Simulation summary

r²SCAN gives ScGaO3 [P63/mmc] a scandium 3d occupation number per atom of 1.1, a normalized first moment of the occupied Sc 3d projected density of states about the VBM of -2.48 eV, a gallium 4s occupation number per atom of 0.5, a normalized first moment of the occupied Ga 4s projected density of states about the VBM of -5.89 eV, a gallium 4p occupation number per atom of 0.7 and a normalized first moment of the occupied Ga 4p projected density of states about the VBM of -3.74 eV. r²SCAN predicts that Na2RaPb4 [I4/mmm] has an electronic density of states N(EF) with SO coupling of 0.53 per eV per atom. r2SCAN+U+rVV10 predicts that CdFe2I6Cl2 [P-3] has a convex hull distance ΔE_hull of 158 meV per atom, a density ρ of 4.08 g/cc and a formation energy E_f calculated with spin–orbit coupling (SOC) of -0.478 eV/atom. r²SCAN gives LaNi2GeP [I4mm] a La-5d N(EF) per eV per La atom of 0.49, a La-4f N(EF) per eV per La atom of 0.083, a Ni-3d N(EF) per eV per Ni atom of 0.55, a Ge-4s N(EF) per eV per Ge atom of 0.038, a Ge-4p N(EF) per eV per Ge atom of 0.37 and a P-3p N(EF) per eV per P atom of 0.16. r²SCAN gives the 237Np Mössbauer parameters of NaNpTaO6 [P-31c] a Np isomer shift δ (vs. NpAl2) of -58 mm/s. r2SCAN+rVV10 predicts that C4H4ILiO5 [P21/c] has a NN H–O separation of 0.97 Å, a NN H–C separation of 1.08 Å, a NN C–O separation of 1.22 Å, a shortest C–C bond length of 1.34 Å, a NN Li–O separation of 1.88 Å and a NN C–I separation of 2.09 Å. r2SCAN+rVV10 predicts that Ba2SrAl2P4 [C2/m] has a Sr quadrupolar coupling constant CQ (absolute value) of 65.8 MHz, a highest NQR transition frequency for Sr of 11.0 MHz, an electric field gradient Vzz at Al of -1.89 ×10²¹ V/m², an EFG asymmetry parameter η at the Al site of 0.12, an Al quadrupolar coupling constant CQ (absolute value) of 6.70 MHz and a highest NQR transition frequency for Al of 2.00 MHz. HSE06 gives YCu2InO4 [P-3m1] a computed Eg (direct) of 2.78 eV and a computed E_gap with SO coupling of 1.89 eV. r²SCAN gives La8Cu2Zn [C2/m] a lanthanum 5d occupation number per atom of 2.4, a barycentre of the filled part of the La 5d band referenced to the Fermi energy of -1.20 eV, a lanthanum 4f occupation number per atom of 0.1, a barycentre of the filled part of the La 4f band referenced to the Fermi energy of -0.90 eV, a copper 3d occupation number per atom of 9.6 and a barycentre of the filled part of the Cu 3d band referenced to the Fermi energy of -3.23 eV. r2SCAN+rVV10 predicts that BaAu2As4 [Fddd] has a computed SOC-corrected minimum direct gap of 0.61 eV. r²SCAN predicts that Rh5CuZn6 [Immm] has an optical reflectivity R at 450 nm of 53 %, an optical reflectivity R at 550 nm of 57 %, an optical reflectivity R at 633 nm of 57 % and an optical reflectivity R at 650 nm of 57 %. r²SCAN gives ScIrB4 [Pbam] a shortest B–B bond length of 1.69 Å, a NN Ir–B separation of 2.19 Å and a NN Sc–B separation of 2.54 Å. r²SCAN predicts that Zr2CoSi2 [C2/m] has an average volume per atom of 16.0 Å³/atom. r2SCAN+rVV10 predicts that As5Te7I [Cm] has an electron effective mass mn* (density of states) of 0.50 mₑ, an effective density of states at the conduction band edge at 300 K of 8.8e+18 cm⁻³, a spacing of the two lowest CBs of 0.08 eV, a hole effective mass mh* of 0.46 mₑ, a valence-band density-of-states effective mass of 1.3 mₑ and a valence-band effective DOS at 300 K of 3.7e+19 cm⁻³. r2SCAN shifted to the HSE06 gap predicts that BaPdO(AsO4) [C2/c] has a direct absorption onset at α = 10 μm⁻¹ of 1.49 eV and an ideal PCE at 0.5 μm absorber thickness (direct transitions only) of 32.2 %. HSE06 gives pyrite-type zinc disulfide a computed VBM–CBM gap of 2.50 eV. Experimentally, ZnS2 (Pa-3) has a band gap of 2.7 eV.